{"compound": "amorphous In2O3", "system": "O atom (neighbours In at 2.05 Å (which has 4 O), In at 2.12 Å (6 O), In at 2.20 Å (5 O); 2.12 Å from the defect) at an O vacancy (charge +2; the missing O was bonded to 4 In; nearest metals In at 2.2 Å, In at 2.5 Å, In at 2.9 Å, In at 3.0 Å and In at 3.6 Å), broadened by 1 eV, energy scale aligned to the experimental peak of ZnO", "method": "r²SCAN with a full core hole", "remark": "not checked against measurements; a learned potential made the glass", "σ_peak (O K-edge absorption, 1st of 3 peaks) [Mb]": 1.09, "O K-edge absorption cross section at the 2nd of 3 peaks [Mb]": 0.69, "O K-edge XANES intensity at the top of peak 3 of 3 (as a cross section) [Mb]": 0.43}
{"compound": "amorphous InGaZnO4", "system": "O atom (neighbours Zn at 1.85 Å (which has 3 O), Ga at 1.92 Å (4 O), Zn at 2.14 Å (4 O), In at 2.41 Å (6 O); 1.92 Å from the defect) at an O vacancy (charge +2; the missing O was bonded to 1 Ga and 2 Zn; nearest metals Zn at 2.0 Å, Zn at 2.0 Å, Ga at 2.6 Å, Ga at 2.9 Å and In at 3.7 Å), broadened by 1 eV, energy scale aligned to the experimental peak of ZnO", "method": "r²SCAN with a full core hole", "remark": "not checked against measurements; a learned potential made the glass; includes a lasting rearrangement of the glass", "σ_peak (O K-edge absorption, 1st of 3 peaks) [Mb]": 1.21, "O K-edge absorption cross section at the 2nd of 3 peaks [Mb]": 0.72, "O K-edge XANES intensity at the top of peak 3 of 3 (as a cross section) [Mb]": 0.65}
{"compound": "amorphous phase of In-Ga-Zn-O with 4:2:3 cation stoichiometry", "system": "O atom (neighbours Ga at 1.83 Å (which has 4 O), Zn at 1.88 Å (4 O), In at 2.02 Å (5 O)), quenched sample no. 2, free of defects, convolved with a 1 eV broadening function, energies calibrated on the observed peak of ZnO", "method": "LAK with a full core hole on r²SCAN geometries", "remark": "not checked against measurements; a learned potential made the glass", "σ_peak (O K-edge absorption, 1st of 2 peaks) [Mb]": 1.12, "O K-edge absorption cross section at the 2nd of 2 peaks [Mb]": 0.45}
{"compound": "amorphous phase of In-Ga-Zn-O with 4:1:1 cation stoichiometry", "system": "O atom (neighbours Ga at 1.79 Å (which has 4 O), In at 2.09 Å (5 O), In at 2.10 Å (6 O)), quenched sample no. 2, free of defects, convolved with a 1 eV broadening function, energies calibrated on the observed peak of ZnO", "method": "LAK with a full core hole on r²SCAN geometries", "remark": "not checked against measurements; a learned potential made the glass", "σ_peak (O K-edge absorption, 1st of 2 peaks) [Mb]": 1.08, "O K-edge absorption cross section at the 2nd of 2 peaks [Mb]": 0.48}